| Compound | Space group | System | Theory | Remark | Chlorine-35 hyperfine interaction principal value closest to zero [MHz] | ³⁵Cl principal hyperfine coupling constant of intermediate magnitude [MHz] | Largest-magnitude principal value of the ³⁵Cl hyperfine tensor [MHz] |
|---|---|---|---|---|---|---|---|
| C | Fd3̄m | substitutional chlorine atom (Cl_C), charge -1, spin 1, about C2v symmetry, nucleus: Cl with 4 C at 1.73 to 2.08 Å, part of the defect, 2.08 Å from the atom with the most spin | HSE06 hybrid DFT | the isotropic part lacks core polarization; in a test radical the isotropic part was over 25% off the all-electron value | 225 | 272 | 284 |
| wurtzite AlN | - | chlorine-for-nitrogen substitution (Cl_N), charge +1, spin 1/2, about Cs symmetry, nucleus: Cl with 4 Al at 2.28 to 2.46 Å, part of the defect, 2.46 Å from the atom with the most spin | HSE06 hybrid DFT | the isotropic part lacks core polarization; in a test radical the isotropic part was over 25% off the all-electron value | -0.13 | -0.60 | -0.62 |